First-principles data

crystal	space group	theory	electron effective mass [mₑ]
CH3Br	#14	HSEsol	1.34